Simulation summary

| Crystal | Case | Theory | Electronic density of states near the Fermi level (within about 0.2 eV) [states/eV per atom] |
|---|---|---|---|
| (110) body-centered cubic vanadium surface | 10.6 Å thick film | PBEsol | 1.677 |